Hf4TaVNb2N8 (Fmm2, no. 42); DFT (PBEsol); crystal density: 12.14 g/cm^3; average nearest-neighbour interatomic distance: 2.181 Å; unit-cell edge length a: 6.026 Å; unit-cell parameter b: 10.81 Å; unit-cell parameter c: 10.45 Å; average distance from Ta to its 6 nearest neighbors: 2.179 Å
zinc-blende SiC; DFT (PBEsol); crystal density: 3.203 g/cm^3; average nearest-neighbour interatomic distance: 1.890 Å; average distance from Si to its 4 nearest neighbors: 1.890 Å; average distance from C to its 4 nearest neighbors: 1.890 Å [lab value: density = 3.17 g/cm³ (β, whiskers)]
Ca2TiRuO6 (P4/mmm); DFT (PBEsol); crystal density: 4.749 g/cm^3; average nearest-neighbour interatomic distance: 2.068 Å; unit-cell edge length a: 5.474 Å; unit-cell parameter c: 3.793 Å; average distance from Ca to its 12 nearest neighbors: 2.719 Å
Zn3Si2GeP6 (P31m); r2SCAN meta-GGA; crystal density: 3.641 g/cm^3; average nearest-neighbour interatomic distance: 2.260 Å; unit-cell edge length a: 6.553 Å; unit-cell parameter c: 6.265 Å; average distance from Zn to its 4 nearest neighbors: 2.323 Å
L12-ordered CoPd3; DFT (PBEsol); crystal density: 11.46 g/cm^3; average nearest-neighbour interatomic distance: 2.686 Å; unit-cell edge length a: 3.798 Å; average distance from Pd to its 12 nearest neighbors: 2.686 Å; average distance from Co to its 12 nearest neighbors: 2.686 Å
Cs2PbSnBrCl5 (P4/mmm); DFT (PBEsol); crystal density: 4.001 g/cm^3; average nearest-neighbour interatomic distance: 3.010 Å; unit-cell edge length a: 7.852 Å; unit-cell parameter c: 5.714 Å; average distance from Br to its 2 nearest neighbors: 2.857 Å; average distance from Cl to its 2 nearest neighbors: 2.792 Å
La2AlGaO6 (R-3); DFT (PBEsol); crystal density: 6.939 g/cm^3; average nearest-neighbour interatomic distance: 2.016 Å; average distance from Ga to its 6 nearest neighbors: 1.973 Å; average distance from Al to its 6 nearest neighbors: 1.903 Å
K2PdBrCl3 (Amm2, no. 38); DFT (PBEsol); crystal density: 2.978 g/cm^3; average nearest-neighbour interatomic distance: 2.575 Å; unit-cell edge length a: 4.141 Å; unit-cell parameter b: 10.24 Å; unit-cell parameter c: 9.751 Å; mean nearest-neighbour distance of Br: 2.416 Å
Al2GaSb3 (Cc, no. 9); r2SCAN meta-GGA; crystal density: 4.615 g/cm^3; average nearest-neighbour interatomic distance: 2.662 Å; unit-cell edge length a: 13.04 Å; unit-cell parameter b: 7.529 Å; unit-cell parameter c: 8.383 Å; β angle of the conventional unit cell: 121.2 deg
Hf2Ni2PbSi (P-4m2); DFT (PBEsol); crystal density: 11.34 g/cm^3; average nearest-neighbour interatomic distance: 2.543 Å; average distance from Si to its 4 nearest neighbors: 2.496 Å; average distance from Pb to its 4 nearest neighbors: 2.638 Å
La8O4SeS7 (P1, no. 1); DFT (PBEsol); crystal density: 5.541 g/cm^3; average nearest-neighbour interatomic distance: 2.581 Å; unit-cell edge length a: 7.114 Å; unit-cell parameter b: 7.264 Å; unit-cell parameter c: 8.651 Å; average distance from Se to its 4 nearest neighbors: 2.979 Å
Ba2CaZr3O9 (Amm2, no. 38); DFT (PBE); crystal density: 5.428 g/cm^3; average nearest-neighbour interatomic distance: 2.199 Å; unit-cell edge length a: 4.194 Å; unit-cell parameter b: 5.944 Å; average distance from Zr to its 6 nearest neighbors: 2.110 Å
La2ScAlO6 (R-3, no. 148); DFT (PBEsol); crystal density: 6.247 g/cm^3; average nearest-neighbour interatomic distance: 2.022 Å; unit-cell edge length a: 5.546 Å; unit-cell parameter c: 13.34 Å; average distance from La to its 6 nearest neighbors: 2.561 Å
NbCr2Ga (Ama2, no. 40); DFT (PBEsol); crystal density: 8.250 g/cm^3; average nearest-neighbour interatomic distance: 2.421 Å; unit-cell edge length a: 4.760 Å; unit-cell parameter b: 6.696 Å; unit-cell parameter c: 6.735 Å; average distance from Cr to its 14 nearest neighbors: 2.759 Å
YGaAl2O6 (R3); DFT (PBE); crystal density: 4.956 g/cm^3; average nearest-neighbour interatomic distance: 1.950 Å; unit-cell edge length a: 5.152 Å; unit-cell parameter c: 13.49 Å; average distance from Ga to its 6 nearest neighbors: 2.026 Å; average distance from Y to its 6 nearest neighbors: 2.297 Å
Mg3SnGe2Si2N8 (P1, no. 1); DFT (PBE); crystal density: 4.309 g/cm^3; average nearest-neighbour interatomic distance: 1.883 Å; unit-cell edge length a: 5.333 Å; unit-cell parameter b: 5.478 Å; unit-cell parameter c: 6.664 Å; average distance from Mg to its 4 nearest neighbors: 2.144 Å